DFT results

[r2SCAN meta-GGA] B2 ScAl [Pm-3m, #221]: unscreened plasma energy of free electrons = 3.66 eV, lowest plasmon = 14.55 eV, plasmonic quality −ε1/ε2 at 633 nm = 0.04, sunlight absorbed by an opaque piece = 44 %, daylight through a 10 nm film = 17 %, mean interband ε2 from 800 to 2500 nm = 18
[r2SCAN+rVV10] C15H15Hf [P63/m]: bulk modulus = 15 GPa
[r2SCAN meta-GGA] hexagonal LaPt3AuB [P6/mmm, #191]: formation energy = -0.84 eV per atom
[r2SCAN+rVV10] monoclinic Au3Ge2Bi2 [C2/m, #12]: interband ε2 (3 eV) = 13, interband ε2 (5 eV) = 5.5